First-principles data

## SiHCl2 adsorbed on Si-terminated Mo3Si(110) precovered with 3.7 N(CH3)2 per nm², 1.35 nm² cell
rev-vdW-DF2 results
remark: the search may have missed a lower arrangement of the layer
shortest Si–Mo bond length between adsorbate and surface: 2.49 Å
shortest bond from adsorbate Si to surface Si: 2.72 Å
shortest H–Mo bond length between adsorbate and surface: 1.84 Å
intramolecular Cl–Si bond length of the adsorbed species: 2.16 Å
intramolecular Si–H bond length of the adsorbed species: 1.69 Å